{"compound": "reaction WF5(NiPr2)(g) + e⁻ → WF4(NiPr2)⁺(g) + F⁻(g) + e⁻", "method": "B2GP-PLYP-D3(BJ)//ωB97X-D3(BJ)", "remark": "not checked against measurements", "0 K thermochemical threshold energy [eV]": 8.31}
{"compound": "gas-phase dissociative electron attachment e⁻ + AuMe3(PMe3) → AuMe2(PMe3) + CH3⁻", "method": "CCSD(T)//ωB97X-D3(BJ)", "remark": "not checked against measurements", "0 K thermochemical threshold energy [eV]": 2.44}